Fe1 Ni5 [Cmmm, no. 65], (010) slab, 15.6 Å thick
functional: DFT-LDA
remark: doubtful
spin polarisation in the vicinity of the Fermi level: -70.95 %

Fe1 Ni6 [R-3, no. 148], (10-11) slab, 4.1 Å thick
functional: HISS
remark: doubtful
spin polarisation in the vicinity of the Fermi level: -10.17 %

Mo2 S3 Se5 V2 [Pm, no. 6], niobium atom occupying a molybdenum lattice site (next to 4 S and 2 Se), 1 out of 4
functional: MVS
spin polarisation in the vicinity of the Fermi level: -16.50 %
maximum atom-resolved spin moment: 0.813 μ_B

Br2 Cl4 Rb2 V1 [I4/mmm, no. 139], cesium atom occupying a rubidium lattice site, 1 out of 8
functional: r2SCAN meta-GGA
spin polarisation in the vicinity of the Fermi level: 98.26 %
net μ_spin per cell: 4 μ_B

Mg13 Mn1 [C2/m, no. 12], (110) slab, 14.2 Å thick
functional: rMS-RPBEl
remark: not the ground state; doubtful
spin polarisation in the vicinity of the Fermi level: -9.56 %

Se8 Sn2 Ta1 V1 [P2/m, no. 10], antimony atom occupying a selenium lattice site (next to 1 Sn and 2 Ta), 1 out of 16
functional: r²SCAN+D3(BJ)
remark: doubtful: the cells may be in different spin or electronic states, so their differences needn't come from the stated change
spin polarisation in the vicinity of the Fermi level: 35.67 %
net μ_spin per cell: 2.276 μ_B

orthorhombic MnNiGe, (010) slab, 7.3 Å thick
functional: HSE06 hybrid DFT
spin polarisation in the vicinity of the Fermi level: -19.00 %
maximum atom-resolved spin moment: 4.360 μ_B

Co4 Ga5 Mn1 [P4/mmm, no. 123], (110) slab, 5.9 Å thick
functional: HSE06 hybrid DFT
remark: doubtful
spin polarisation in the vicinity of the Fermi level: 7.26 %